Simulation summary

Q: What does r2SCAN give for MgAu3 (Pmmn)?
A: The shear modulus is 29 GPa and the modulus of elasticity is 81 GPa.

Q: What does r2SCAN+rVV10 give for RbAuTe (Pmma, #51)?
A: The shear modulus is 10 GPa and the modulus of elasticity is 24 GPa.

Task: estimate the r2SCAN result for TiPtBe (Pnma, #62).
Answer: shear modulus 26 GPa and modulus of elasticity 74 GPa

Q: What does PBE give for TaIr6Zn (Fm-3m, #225)?
A: The shear modulus is 147.6 GPa and the modulus of elasticity is 379 GPa.

Task: estimate the r2SCAN+rVV10 result for Zn8(ClO4)(NO3)15 (R3, #146).
Answer: shear modulus 14 GPa and modulus of elasticity 37 GPa

Task: estimate the PBE result for Li3N (P6/mmm).
Answer: shear modulus 33 GPa and modulus of elasticity 82 GPa

Q: What does PBE give for YCoIrB2 (F222, #22)?
A: The shear modulus is 44 GPa and the modulus of elasticity is 123 GPa.

Task: estimate the r2SCAN result for Rb2Sn(BO3)2 (R-3m, #166).
Answer: shear modulus 37 GPa and modulus of elasticity 95 GPa

Task: estimate the r2SCAN result for KGdPd6 (P4/mmm, #123).
Answer: shear modulus 31 GPa and modulus of elasticity 84 GPa

Q: What does r2SCAN+rVV10 give for KBSe3 (Cc)?
A: The shear modulus is 11 GPa and the modulus of elasticity is 28 GPa.

Q: What does r2SCAN+rVV10 give for BaHgSe2 (Pnnm, #58)?
A: The shear modulus is 7 GPa and the modulus of elasticity is 19 GPa.

Task: estimate the r2SCAN result for Cu2GeO4 (I-42m).
Answer: shear modulus 44 GPa and modulus of elasticity 117 GPa

Q: What does r2SCAN give for ZrNiCu4 (F-43m)?
A: The shear modulus is 64.5 GPa and the modulus of elasticity is 171 GPa.

Q: What does r2SCAN+rVV10 give for PaSb2 (P4/nmm, #129)?
A: The shear modulus is 46 GPa and the modulus of elasticity is 119 GPa.

Task: estimate the r2SCAN result for ScBeB (P6_3/mmc, #194).
Answer: shear modulus 107.9 GPa and modulus of elasticity 255 GPa

Task: estimate the PBE result for ReB2-type WB2 (P63/mmc).
Answer: shear modulus 260.3 GPa and modulus of elasticity 611 GPa

Q: What does r2SCAN give for BaTe2O6 (Cmcm)?
A: The shear modulus is 38 GPa and the modulus of elasticity is 100 GPa.

Task: estimate the r2SCAN result for Sc2ZnGe (Fm-3m, #225).
Answer: shear modulus 26 GPa and modulus of elasticity 71 GPa

Task: estimate the r2SCAN result for NaSi2N3 (Cmc2_1, #36).
Answer: shear modulus 125 GPa and modulus of elasticity 311 GPa

Q: What does PBE give for HoNiBC (P4/nmm)?
A: The shear modulus is 90.8 GPa and the modulus of elasticity is 230 GPa.

Q: What does r2SCAN+rVV10 give for FeO(OH) (Pca2_1, #29)?
A: The shear modulus is 88 GPa and the modulus of elasticity is 225 GPa.

Q: What does r2SCAN give for Cr2WO6 (P-31m)?
A: The shear modulus is 147 GPa and the modulus of elasticity is 371 GPa.

Task: estimate the PBE result for ZrTi4N5 (R-3m, #166).
Answer: shear modulus 169 GPa and modulus of elasticity 420 GPa

Task: estimate the PBE result for TaNb3 (Fm-3m, #225).
Answer: shear modulus 40 GPa and modulus of elasticity 110 GPa

Task: estimate the r2SCAN+rVV10 result for Cs2WZn2As4 (P42/mcm).
Answer: shear modulus 22.9 GPa and modulus of elasticity 56.3 GPa

Task: estimate the r2SCAN+rVV10 result for RbSrAs (Pnma, #62).
Answer: shear modulus 13.3 GPa and modulus of elasticity 34.2 GPa

Task: estimate the r2SCAN+rVV10 result for SrCr2O3 (Cmmm, #65).
Answer: shear modulus 66 GPa and modulus of elasticity 165 GPa

Q: What does r2SCAN give for BaIr2Ga2 (I4/mmm, #139)?
A: The shear modulus is 46 GPa and the modulus of elasticity is 114 GPa.

Q: What does r2SCAN+rVV10 give for VOsSb (F-43m, #216)?
A: The shear modulus is 60 GPa and the modulus of elasticity is 163 GPa.

Q: What does r2SCAN give for TiFeCoGe (P4/nmm, #129)?
A: The shear modulus is 105 GPa and the modulus of elasticity is 262 GPa.

Q: What does r2SCAN give for L12 Mn3Ge (Pm-3m, #221)?
A: The shear modulus is 68 GPa and the modulus of elasticity is 160 GPa.

Task: estimate the r2SCAN result for LuCoO3 perovskite (Pnma).
Answer: shear modulus 114 GPa and modulus of elasticity 294 GPa